Simulation summary

Calculations on the interface of β-Ga2O3 with β-In0.5Al1.5O3, coherently strained to (010)-oriented β-Al0.5Ga1.5O3 with a dielectric-dependent hybrid with spin–orbit coupling (remark: this method failed a lab check: barrier for holes) yield a VBO (β-Ga2O3 relative to β-In0.5Al1.5O3) of 0.214 eV.